DFT results

[hybrid DFT (HSE06)] low quartz (SiO2), vacancy on the Si sublattice, spin-1/2 center with charge -1 and roughly C1 symmetry (remark: this charge is never the stable one): total spin population on the O atoms = 1.00 electrons, total spin population on the Si atoms = 0.00 electrons